r2SCAN+rVV10 with HSE06 band edges run on Mg(10-10)/ZnO(10-10) interface (remark: this method failed a lab check: a barrier's change between two metals on one substrate) finished: electron barrier = 0.140 eV, hole barrier = 2.38 eV